First-principles data

[r2SCAN + SOC] TlZnInBr4 (P21/m, No. 11): r2SCAN gap with SOC = 2.97 eV
[r²SCAN] fcc gold: stiffness coefficient c11 = 169 GPa, stiffness coefficient c12 = 147 GPa, stiffness coefficient c44 = 26.3 GPa; vs observed: C11 192.9 GPa (fcc, single crystal, 298 K, adiabatic), C12 162 GPa (fcc), C44 42 GPa (fcc, 298 K)